At the r2SCAN ΔSCF on r2SCAN+rVV10 geometries level, a surface Zn atom (bonded to 3 O, and to 3 F of the adsorbate; 1.5 Å below the adsorbate-free surface's top heavy atom) beside reacted MoF6 (turned into F6MoO (with O from the slab, on Zn)) on hydroxylated wurtzite-phase ZnO(10-10) carrying 3.0 terminal and 3.0 bridging OH with 3.0 co-adsorbed H2O per nm² (θ = 0.75 nm⁻²) (remark: its lab check passed, but had no case like this; other products may be lower) shows a ΔBE(Zn 2p3/2) vs. the substrate peak of 0.26 eV, an initial-state part of BE(Zn 2p3/2) − BE(substrate Zn 2p3/2) of -0.34 eV and a screening component of the substrate-referenced zinc 2p3/2 binding-energy shift of 0.60 eV.